Computed values

Crystal	Space group	Case	Functional	Result
MnAg2Sn	Fm-3m	-	PBEsol	net moment 1.04 μB per atom
monoclinic Al4 In2 P1 Sb5	Cm, #8	-1.2% equibiaxial strain in (001)	HSE06	calculated band gap 1.06 eV